DFT results

Within rev-vdW-DF2, acac loss from adsorbed SiCl2OC(CH3)(CHC(CH3)(O)), giving acac* + SiCl2*, on Co/Si-terminated CoSi2(110) (acac: acetylacetonate) is found to have a O-Si distance in the transition state (breaking bond) of 3.19 Å, a magnitude of the transition state's imaginary frequency (rigid slab) of 14 cm-1, a net Bader charge on the adsorbate in the transition state of -2.09 e and a zero-point correction to the forward barrier of -0.01 eV.